Calculated properties

According to B3LYP-D4/C-PCM, the second saddle point along the reaction path for Si–O bond rupture by HF in water-solvated SiF3-OSi(OH)F2 (cluster model for SiO2) (3 further explicit waters, etchant at 1 mol/L, associative path; at this point: Si-O forms) has a Si(central)–O(leaving) bond length of 1.696 Å, an unsigned wavenumber of the imaginary mode of 66 1/cm, a length of the forming Si–O bond of 2.793 Å and an angle of the bond being formed to the leaving-group bond of 76 °.